{"formula": "β-Si3N4(0001) with 6.0 NH2 and 6.0 NH per nm²", "case": "C atom (bonded to H, O and 2 C; one of 4 alike) of intact adsorbed Ti(OiPr)4, coverage 0.67 per nm²", "xc": "r2SCAN ΔSCF on r2SCAN+rVV10 geometries", "remark": "not checked against measurements", "core-level C 1s binding-energy shift (relative to C bonded to H, O and 2 C in gaseous Ti(OiPr)4) [eV]": -1.17, "initial-state part of the C 1s shift (relative to C bonded to H, O and 2 C in gaseous Ti(OiPr)4) [eV]": -0.33, "final-state (screening) part of the C 1s shift (relative to C bonded to H, O and 2 C in gaseous Ti(OiPr)4) [eV]": -0.84}
{"formula": "amorphous indium gallium zinc oxide with an atomic ratio of In:Ga:Zn = 5:1:6", "case": "Zn atom (neighbours O at 1.95, 1.96 and 2.06 Å; H at 1.69 Å; nearest metal Zn at 2.74 Å; 1.69 Å from the defect) at an O vacancy holding one H (charge +1; as H on metal; the missing O was bonded to 2 In and 2 Zn; nearest metals Zn at 2.2 Å, In at 2.2 Å, Zn at 2.6 Å, Zn at 2.6 Å and In at 2.7 Å)", "xc": "r2SCAN ΔSCF", "remark": "not checked against measurements; a learned potential made the glass; without the cell's charged background, about 0.2 eV higher per unit of positive charge", "Zn 2p core-level binding energy shift relative to the Zn average in the defect-free film [eV]": 0.31}
{"formula": "monoclinic (P21/c) Hf0.5Zr0.5O2 with Y on 6.25% of the cation sites and compensating vacancies on 1.56% of the O sites", "case": "stress-free, one quasi-random Hf15Zr15Y2O63 cell", "xc": "DFT-r2SCAN", "one third of the trace of the static dielectric tensor at fixed strain": 18.5, "lowest eigenvalue of the clamped static dielectric tensor": 15.8, "second-largest principal static permittivity at constant strain": 19.1, "highest principal component of the static clamped-strain permittivity": 20.6}
{"formula": "gaseous GaHI", "case": "name: hydridoiodogallium", "xc": "CCSD(T)//ωB97X-D3(BJ)", "remark": "not checked against measurements; probably a little low, as the bonds to iodine come out too short", "VEA [eV]": 1.59, "VDE of the anion [eV]": 2.60}
{"formula": "cubic diamond (carbon)", "case": "interstitial Ru atom (Ru_i)", "xc": "DFT-r2SCAN", "closest ruthenium–carbon distance, charge state +2 [Å]": 1.77, "closest ruthenium–carbon distance, charge state +1 [Å]": 1.77, "closest ruthenium–carbon distance, charge state -1 [Å]": 1.79}
{"formula": "gas-phase reaction SnMe2(NMe2)2 → SnMe2(NMe2) + NMe2", "xc": "ωB97M(2)//PBE0-D3(BJ)", "remark": "not checked against measurements", "ΔH_diss(298 K) of the bond [kJ/mol]": 261.6}
{"formula": "amorphous Ta2O5 with 4.7 OH/nm²", "case": "reaction Ru(tmm)(CO)3 → Ru(tmm)(CO)2* + CO (Ru(tmm)(CO)3 = tricarbonyl(trimethylenemethane)ruthenium) at a full inhibitor layer of acetic acid (bound by AcOH + OH* → C2H3O2* + H2O; 3.9 per nm²), 1.27 nm² supercell", "xc": "optB88-vdW//r2SCAN+rVV10", "remark": "not checked against measurements; one patch of a glass that a learned potential made; the reference layer relaxed to a lower form; the separated products may be too high; the slab has a lower form", "energy of the separated products relative to the separated reactants [eV]": 0.41}
{"formula": "HfO2/SiO2 on Si0.75Ge0.25(001) strained to Si", "case": "O atom (bonded to 1 Si at 1.59 Å and 1 Hf at 2.01 Å with an angle of 160°; 0.1 Å into the amorphous HfO2 from the SiO2/HfO2 interface nearest the channel's lower face) in a stack", "xc": "DFT-HSE06", "remark": "one small model of the interface; the alloy is an ordered stand-in", "q_O (IAO, ground state) [e]": -0.87}
{"formula": "Si(111):H (1 H per topmost Si)", "case": "ordered monolayer of the alkene C6H12 (Si-H* + R-CH=CH2 → Si-CH2CH2R*, R = butyl)", "xc": "optB88-vdW on rev-vdW-DF2 geometries", "remark": "this kind of calculation missed its lab check", "most favourable monolayer density in terms of energy per molecule (of 3.13, 3.91 and 5.21) [molecules/nm²]": 3.91}
{"formula": "the gas-phase dissociative electron attachment e⁻ + Ir(acac) → Ir⁻ + acac", "case": "acac: acetylacetonato", "xc": "B2GP-PLYP-D3(BJ)//ωB97X-D3(BJ)", "remark": "not checked against measurements", "thermodynamic energy threshold E_thr at 0 K [eV]": 1.87}
{"formula": "asymmetrical tilt boundary (-6 6 5)/(-7 7 1) in face-centered cubic copper, tilt axis [110], misorientation 24.7°", "xc": "RPBE", "remark": "not checked against measurements; a lower structure may exist; may depend on the cell's size", "GB energy [J m-2]": 0.71}
{"formula": "non-crystalline InGaZnO4", "case": "O atom (of a hydroxyl; neighbours Ga at 1.87 Å (which has 4 O), In at 2.21 Å (6 O); H at 0.991 Å; 0.99 Å from the defect) at interstitial H (charge +1; as a hydroxyl; nearest metals Ga at 2.4 Å, Ga at 2.5 Å, In at 2.5 Å, In at 2.6 Å and Zn at 3.3 Å)", "xc": "DFT-r2SCAN", "remark": "not checked against measurements; a learned potential made the glass; without the cell's charged background, about 0.2 eV higher per unit of positive charge; with the core hole its sign may differ", "O 1s binding energy shift in the initial-state approximation, relative to the O mean in the pristine film [eV]": 0.76, "initial-state chemical shift of the O 1s XPS binding energy from the same atom's defect-free value [eV]": 1.34}
{"formula": "wurtzite AlN with Gd on 33.3% of the cation sites", "case": "(0001) film at -3% biaxial strain, one quasi-random Al32Gd16N48 cell, uniform polarization reversal through the layered hexagonal structure", "xc": "DFT-r2SCAN", "spontaneous polarization Ps (half the switched charge along c) [μC cm⁻²]": 123.7}
{"formula": "reaction Rh(acac)(CO)2* → Rh(acac)(CO)* + CO* on Rh(111)", "case": "acac: acetylacetonate", "xc": "RPBE//rev-vdW-DF2", "reaction barrier measured from the adsorbed reactant [eV]": 0.24, "ETS − E(gas-phase reactant) [eV]": -0.44}
{"formula": "hydrogenated amorphous silicon carbonitride (SiCN:H) with 21% H (modelled as Si46N32C26H28)", "case": "reaction Si-C + NH3 → Si-NH2 + H-C of one molecule with one Si-C bond, at one 1.91 Å bond picked for a low product, with the attacked Si bonded to 2 N and 2 C, and the leaving C to 1 H and 3 Si at angles of 84°, 114° and 122° to the bond, at the transition state", "xc": "r2SCAN+rVV10", "remark": "the glass is a bond-switching model", "Bader charge on the attacked Si atom [e]": 2.98, "partial charge (Bader) on the leaving C [e]": -1.97, "Bader charge of the nitrogen from the molecule [e]": -1.54, "QTAIM charge of the transferred H atom [e]": 0.49}
{"formula": "alpha-Al2O3", "sg": "R-3c", "case": "P on Al's site, charge -3, spin 1/2, about C1 symmetry, nucleus: O with 4 Al at 1.79 to 2.02 Å, 2.78 Å from the atom with the most spin", "xc": "DD-PBE0 on HSE06 geometries", "remark": "this charge is never the stable one", "a_iso(¹⁷O) [MHz]": -25.4, "b(¹⁷O) in A∥ = a + 2b [MHz]": -4.92, "¹⁷O quadrupolar coupling constant CQ [MHz]": 2.65, "site spin magnetisation (Voronoi-cell integration) [electrons]": 0.035}
{"formula": "hydroxylated m-HfO2(-111) slab with 2.3 singly coordinated and 2.3 bridge-bonded OH groups per nm² of surface", "case": "surface Hf atom (bonded to 6 O, and to N of the adsorbate; 1.8 Å below the adsorbate-free surface's top heavy atom; one of 2 alike) beside reacted Hf(NMe2)4 (split into C6H18HfN3 (on Hf and O) and C2H7N (with H from the slab, with no bond to the surface)), adsorption density 0.76 nm⁻²", "xc": "HSE06 ΔSCF on r2SCAN+rVV10 geometries", "remark": "its lab check passed, but had no case like this; its calibration, in a metal, may not carry over; other products may be lower; less sure for a transition metal in a compound", "Hf 4f7/2 XPS binding energy referred to the vacuum level of the surface before adsorption and calibrated to a single measured peak [eV]": 21.30}
{"formula": "cyclo[CCHCHCHCH] adsorbed on N-terminated ε-TaN(10-11)", "xc": "rev-vdW-DF2", "total net Bader charge summed over the adsorbate atoms [e]": -0.90, "ΔWF on adsorption, 1.12 nm² per adsorbate [eV]": -0.30, "highest-frequency harmonic mode of the adsorbate [cm-1]": 3154}
{"formula": "dissociation of aqueous [TaF3(OH)2(H2O)] into H⁺ and [TaOF3(OH)(H2O)]⁻", "xc": "LC-ωPBE-D3(BJ)/SMD//B3LYP-D4 with no outer waters and a literature proton hydration energy", "remark": "the same calculation in ωB97M-V/SMD missed its lab check; the method's mean absolute error on like measurements is 4.1 log units", "pKa (25 °C)": 1.2}
{"formula": "reaction Ru(dmbd)(CO)3* → Ru(dmbd)(CO)2* + CO* on Ru(0001) precovered with 7.5 O per nm²", "case": "1.59 nm² cell, dmbd: 2,3-dimethylbutadiene", "xc": "harmonic transition-state theory on r2SCAN+rVV10//rev-vdW-DF2", "remark": "the same calculation in rev-vdW-DF2 missed its lab check on clean surfaces' barriers; may be too fast, as any rise to the separated fragments isn't counted", "log₁₀ of the reaction probability per gas-surface collision at 300 °C, without blocking by the layer": 0.0}
{"formula": "methylated a-SiO2 (SiOCH model) with 2.8 Si-CH3 and 1.4 OH per nm²", "case": "reaction ethanedithiol → C2H5S2* + H* (by S-H scission, opening one of the surface's Si-O bonds; ethanedithiol = 1,2-ethanedithiol), 10 Pa gas pressure, 1.45 nm² cell", "xc": "transition-state theory on ωB97M-V//r2SCAN+rVV10", "remark": "r2SCAN+rVV10 missed its lab check on sticking probabilities; one patch of a glass that a learned potential made; the product can fall back, so it assumes a further step that takes 1 s; the slab may have a lower form", "base-10 logarithm of the per-site net rate in s⁻¹ at 150 °C, assuming no competing reactions": -10.7, "base-10 logarithm of the per-site net rate in s⁻¹ at 250 °C, assuming no competing reactions": -11.1, "base-10 logarithm of the per-site net rate in s⁻¹ at 350 °C, assuming no competing reactions": -11.5, "base-10 logarithm of the per-site net rate in s⁻¹ at 450 °C, assuming no competing reactions": -11.7}
{"formula": "dissociation of adsorbed cyclo[C(CH2CH3)(SiH2)CHCHCHCH] into adsorbed EtCp and SiH2 on the Ni/Si-terminated (111) surface of NiSi", "xc": "harmonic transition-state theory on optB88-vdW//rev-vdW-DF2", "remark": "the same calculation in rev-vdW-DF2 missed its lab check on barriers; a lower path, on which other bonds change too, may exist", "log10 of the forward rate constant in s⁻¹ at 200 °C": 5.3, "log10 of the forward rate constant in s⁻¹ at 300 °C": 7.0, "log10 of the forward rate constant in s⁻¹ at 400 °C": 8.1, "log₁₀(k_−1/s⁻¹), reverse step, per site with θ = 1 for each reacting adsorbate, T = 300 °C": -0.9}
{"formula": "amorphous In-Ga-Zn oxide (In:Ga:Zn = 3:1:2)", "case": "O atom (bonded to 1 Ga and 3 Zn; 3.41 Å from the defect) at an O vacancy holding one H (charge +1; as H on metal; the missing O was bonded to 2 In and 1 Ga; nearest metals Ga at 1.8 Å, In at 2.2 Å, In at 2.4 Å, Ga at 3.4 Å and Zn at 3.5 Å)", "xc": "DFT-r2SCAN", "remark": "not checked against measurements; a learned potential made the glass; without the cell's charged background, about 0.2 eV higher per unit of positive charge; with the core hole its sign may differ", "O 1s binding energy shift in the initial-state approximation, relative to the O mean in the pristine film [eV]": 0.56, "initial-state chemical shift of the O 1s XPS binding energy from the same atom's defect-free value [eV]": 0.03}
{"formula": "aqueous-phase Ge–H hydrolysis of Ge(OH)3-H by H2O", "case": "model with 3 extra explicit waters, reacting associatively in pure water", "xc": "ωB97M-V/SMD//B3LYP-D4", "remark": "this method missed its lab check; the change with temperature is unreliable; ωB97M-V's barriers for Ge and SiGe are far above those from measured etch rates", "ΔG‡(80 °C, largest rise from reactants or any earlier minimum) [kJ/mol]": 154.6, "decadic logarithm of the Eyring–Polanyi rate per bond in s⁻¹ at 80 °C in neat water": -10.0, "ΔG‡(160 °C, largest rise from reactants or any earlier minimum) [kJ/mol]": 168.2, "decadic logarithm of the Eyring–Polanyi rate per bond in s⁻¹ at 160 °C in neat water": -7.3}